HSE06-D3(BJ) on r2SCAN+rVV10 geometries gives one HF molecule on free-standing monolayer h-BN with a ten-atom hole (two fused rings) whose 8 rim atoms each carry one H (the relaxed defect's two sides differ, and one is called the upper, in its physisorption well on the upper side) a computed gap between the highest occupied and lowest unoccupied states at Γ for a sheet supercell of 94 atoms of 5.43 eV.